Compound & Space group & Case & Method & Result \\
\hline
Ag8Hg4FeGe3O16 & C2 & - & HSE06 & calculated E$_{g}$ 1.25 eV \\
Gd$_{2}$Cs$_{2}$Sb$_{2}$Se$_{9}$ & C2/m, #12 & - & r²SCAN+rVV10 & density 5.62 g/cm3; ΔE vs. competing phases 0 meV/atom; cohesive energy (E$_{coh}$) 3.87 eV atom⁻¹ \\
C$_{4}$H$_{4}$N$_{2}$S$_{2}$ & P2$_{1}$/c, #14 & - & r²SCAN+rVV10 & B$_{0}$ 14 GPa \\
Au$_{5}$Ca & F$\bar{4}$3m, #216 & (100) facet & r²SCAN & WF 4.72 eV \\